Compound	Symmetry	System	Method	Magnetic moment [μB/atom]
MgHf2Ni2	-	(100)-cut slab, thickness: approx. 7 Å, indexing: ordered cell, substitution: Ti for outermost Hf	PBEsol	0.1
FeRh2Al3	P4/mmm	(110) surface, 6.2 Å film	HSE06	0.3